First-principles data

When the surface reaction Ir(acac)3(ads) → Ir(acac)2(ads) + acac(ads) on Ir(211) at an initial Al coverage of 4.4 nm⁻² (1.82 nm² cell, acac: acetylacetonate) is calculated with harmonic transition-state theory on r2SCAN+rVV10//rev-vdW-DF2 (remark: the same calculation in rev-vdW-DF2 missed its lab check on clean surfaces' barriers; DFT didn't follow the whole path; may be too fast, as any rise to the separated fragments isn't counted), the log10 of the forward rate coefficient in s⁻¹ at 200 °C is 1.6, the log10 of the forward rate coefficient in s⁻¹ at 300 °C is 4.1, the log10 of the forward rate coefficient in s⁻¹ at 400 °C is 5.8 and the common logarithm of the reaction probability per molecule striking the surface from the gas at 300 °C is 0.0.
When the reaction Rh(EtCp)(cod)* → Rh(EtCp)* + cod* on Rh(211) precovered with 11.2 H per nm² (1.78 nm² cell, cod: 1,5-cyclooctadiene) is calculated with harmonic transition-state theory on optB88-vdW//rev-vdW-DF2 (remark: the same calculation in rev-vdW-DF2 missed its lab check on clean surfaces' barriers; an adsorbate's ring lies on the surface, and has nearly left its metal; the barrier may be too high, as the path starts above the reactants' lowest state; a lower path, on which other bonds change too, may exist; DFT didn't follow the whole path; may be too fast, as any rise to the separated fragments isn't counted), the log10 of the forward rate coefficient in s⁻¹ at 200 °C is -3.5, the log10 of the forward rate coefficient in s⁻¹ at 300 °C is -0.6 and the log10 of the forward rate coefficient in s⁻¹ at 400 °C is 1.4.
We ran harmonic transition-state theory on r2SCAN+rVV10//rev-vdW-DF2 on the reaction CH3OH* → CH3* + OH* on Ru(0001) precovered with 11.8 O per nm² (1.02 nm² cell) (remark: the same calculation in rev-vdW-DF2 missed its lab check on clean surfaces' barriers; the barrier may be too high, as the path starts above the reactants' lowest state) and found that its log10 of the forward rate coefficient in s⁻¹ at 200 °C is -10.2, its log10 of the forward rate coefficient in s⁻¹ at 300 °C is -6.1, its log10 of the forward rate coefficient in s⁻¹ at 400 °C is -3.1, its log10 of the backward rate constant in site⁻¹ s⁻¹ at 300 °C and unit coverages is -2.4 and its log10(s<sub>r</sub>) at 300 °C, with s<sub>r</sub> the reactive sticking coefficient without blocking by the layer is -14.7.